With r²SCAN, we obtain for a H–vacancy defect pair (H(i)–Va(In)) in bixbyite In2O3 (space group Ia-3) (charge -2, on the In site with 6 O at 2.13 to 2.23 Å) (remark: such values missed their lab check, which had only other elements) an initial-state chemical shift of the indium 3d binding energy, referenced to the perfect lattice, for the atom with the higher value of 2 distinct kinds lying 3.8 Å from the centre of the defect of -0.95 eV. With r²SCAN, we obtain for As on Ga's site in CuAu-I ordered InGaAs2 (space group P-4m2) (In and Ga in alternate (001) planes (the real alloy is mostly random), charge 0) (remark: such values missed their lab check, which had only other elements; one k-point can split like atoms by about 0.3 eV) a mean initial-state In 3d binding energy shift of 2 atoms at 4.1 Å from the defect centre, relative to the pristine crystal of 0.02 eV, a mean initial-state Ga 2p binding energy shift of 2 atoms at 4.2 Å from the defect centre, relative to the pristine crystal of 0.04 eV, an initial-state In 3d core-level binding energy shift relative to the pristine crystal, averaged over 4 atoms at 4.2 Å from the defect center (lower value of 2 inequivalent site types at that distance) of 0.01 eV, an initial-state In 3d core-level binding energy shift relative to the pristine crystal, averaged over 2 atoms at 4.2 Å from the defect center (higher value of 2 inequivalent site types at that distance) of 0.06 eV and a mean initial-state Ga 2p binding energy shift of 2 atoms at 4.3 Å from the defect centre, relative to the pristine crystal of -0.12 eV. With r²SCAN, we obtain for S on P's site in zinc-blende InP (space group F-43m) (charge +1) (remark: such values missed their lab check, which had only other elements; one k-point can split like atoms by about 0.3 eV) a mean initial-state In 3d binding energy shift of 3 atoms at 2.6 Å from the defect centre, relative to the pristine crystal of 0.65 eV, an initial-state shift in In 3d core-electron binding energy (ΔCEBE) from its perfect-crystal value, for a single atom 2.7 Å from the defect center of 0.64 eV and a mean initial-state P 2p binding energy shift of 11 atoms at 4.2 Å from the defect centre, relative to the pristine crystal of 0.28 eV. With r²SCAN, we obtain for a N–F defect pair (N(O)–F(O)) in InGaZnO4 (space group P2/m) (Ga and Zn ordered in rows, charge 0, on the O site with 2 Ga at 1.88 to 2.15 Å and 2 Zn at 1.97 Å and the O site with 2 Ga at 1.89 to 1.90 Å and 2 Zn at 1.99 to 2.34 Å) (remark: such values missed their lab check, which had only other elements) an initial-state shift in In 3d core-electron binding energy (ΔCEBE) from its perfect-crystal value, for a single atom 4.1 Å from the defect center of 0.05 eV.